First-principles data

TiSnS2Te2 (P3m1), neutral S interstitial, 24-atom cell
functional: PBE+D3(BJ)
remark: doubtful
electronic density of states near the Fermi level (within about 0.4 eV): 0.515 states/eV per atom